Calculated properties

1. 4H-silicon carbide, Be_{Si}–Ti_{Si} complex, 4H polytype, charge -1, spin 1/2, on the hexagonal site of Si and the quasi-cubic site of Si, about C1 symmetry, nucleus: C with 4 Si at 1.88 to 1.90 Å, 2.96 Å from the atom with the most spin: HSE06 carbon-13 contact hyperfine coupling 12.6 MHz, ¹³C anisotropic hyperfine parameter b (A∥ = a + 2b) 4.55 MHz, N↑ − N↓ in the atom's Voronoi cell 0.041 electrons, l = 0 projected spin population in the atom's PAW sphere 0.003 electrons, integrated p spin density inside the atomic PAW sphere 0.024 electrons
2. cubic diamond (carbon), Na_{C} defect, charge 0, spin 3/2, about Td symmetry, nucleus: C with 4 C at 1.52 to 1.54 Å, 3.67 Å from the atom with the most spin, mean of 12 alike: DD-PBE0 on HSE06 geometries carbon-13 contact hyperfine coupling 2.36 MHz, ¹³C anisotropic hyperfine parameter b (A∥ = a + 2b) 0.51 MHz, N↑ − N↓ in the atom's Voronoi cell 0.009 electrons